r²SCAN+D3(BJ)-ATM run on tetragonal Y3CuZn2 (101) surface (P4/mmm), 13.2-Å-thick slab finished: density of states within about 0.2 eV of the Fermi level = 0.806 states/eV per atom
HSE06 run on tetragonal ZnAl (100) surface (P4/nmm), 4.2-Å-thick slab finished: density of states within about 0.2 eV of the Fermi level = 0.404 states/eV per atom